Sc2Cu2Sn (P4/mbm), (100) surface, 10.6 Å film; HSE06 (remark: doubtful); density of states within about 0.2 eV of the Fermi energy 0.567 states/eV per atom
barium iron silicide BaFe2Si2 (I4/mmm), (101) face, 15.2 Å thick; SOGGA; density of states within about 0.2 eV of the Fermi energy 0.855 states/eV per atom; spin polarisation near the Fermi level -30.03 %; maximum local spin moment 2.031 Bohr magnetons
Y-Sc-Au-Ag compound YScAuAg (F-43m); PBEsol; density of states within about 0.2 eV of the Fermi energy 0.740 states/eV per atom; average Fermi velocity 3.949 10⁵ m/s; Hill shear modulus 24.59 GPa; Young's modulus E in the Hill approximation 67.88 GPa; c11 125.1 GPa; c12 78.73 GPa
Sc-Ir compound Sc4Ir3 (R-3m), (0001) face, 21.9 Å thick; PBEsol; density of states within about 0.2 eV of the Fermi energy 0.560 states/eV per atom
iron arsenide Fe3As (Pm-3m), (111) face, 8.3 Å thick; HSE06; density of states within about 0.2 eV of the Fermi energy 0.254 states/eV per atom; spin polarisation near the Fermi level -21.94 %; maximum local spin moment 3.071 Bohr magnetons
Mn-Au-Ag compound MnAu6Ag2 (C2/m), (001) face, 16.4 Å thick; PBEsol; density of states within about 0.2 eV of the Fermi energy 0.352 states/eV per atom; spin polarisation near the Fermi level -12.33 %; maximum local spin moment 4.087 Bohr magnetons
Rh-In-Sn compound Rh4InSn6 (I-42m), (001) face, 4.8 Å thick; r2SCAN; density of states within about 0.2 eV of the Fermi energy 0.483 states/eV per atom
W-Ir-Rh compound W2IrRh (P4/mmm), (110) face, 7.7 Å thick; HSE06; density of states within about 0.2 eV of the Fermi energy 0.743 states/eV per atom
NiCu4Al2 (R3m), (11-20) surface, 5.3 Å film; LDA; density of states within about 0.2 eV of the Fermi energy 0.488 states/eV per atom
kotulskite (PdTe) (P63/mmc), (11-20) surface, 6.2 Å film; LDA (remark: doubtful); density of states within about 0.2 eV of the Fermi energy 0.492 states/eV per atom
(001) Tl2WCl4Br2 surface (C2/m), 11.4 Å thick; rev-vdW-DF2; density of states within about 0.2 eV of the Fermi energy 1.125 states/eV per atom
lanthanum cobalt nickel arsenide LaCoNiAs2 (I-4m2), (100) face, 6.1 Å thick; r2SCAN; density of states within about 0.2 eV of the Fermi energy 0.532 states/eV per atom; spin polarisation near the Fermi level 29.77 %; maximum local spin moment 1.326 Bohr magnetons
Ta3Nb8 (C2/m), (001) surface, 12.4 Å film; HSE12; density of states within about 0.2 eV of the Fermi energy 0.907 states/eV per atom
half-Heusler YbPtSb; r²SCAN+SOC; density of states within about 0.2 eV of the Fermi energy 5.480 states/eV per atom; average Fermi velocity 0.467 10⁵ m/s
Mg-Pd-Cu compound MgPd3Cu2, (10-10) film, slab thickness ca. 7 Å, Miller indices {211} in the underlying cubic lattice, Au substitution at the outermost Cu positions; r2SCAN; density of states within about 0.2 eV of the Fermi energy 0.283 states/eV per atom
NbV6Mo2, (001) film, about 9 Å thick (on the ordered crystal's own axes); vdW-DF-cx; density of states within about 0.2 eV of the Fermi energy 1.372 states/eV per atom